In2GaSb2As (space group Cm), Al substituting for Ga, 1 in 6
functional: PBE+D4
remark: doubtful: it includes the strain energy of another functional's geometry
substitutional energy: -0.1 eV